r²SCAN predicts that tetragonal In1 Pr2 Pt2 in P4/mbm, no. 127 (remark: 4f levels left out) has a calculated bandgap energy of 0.0 eV.
r²SCAN predicts that Cu<sub>2</sub>Pd<sub>3</sub> in P4/mmm has a ΔH<sub>f</sub> of -0.1 eV per atom.